crystal & symmetry & system & theory & result \\
\hline
(10$\bar{1}$1) Cr$_5$Si surface & P$\bar{3}$m1, No. 164 & NM calculation & DFT (PBEsol) & E$_{surf}$ 3.5 J/m2 \\
WPd$_7$ & I4/mmm, No. 139 & - & DFT (r2SCAN) & E$_{form}$ -0.1 eV per atom \\